Computed values

Compound; Symmetry; Theory; Calculated bandgap [eV]
In6AlGaP8; P1; HSE06@PBE; 1.44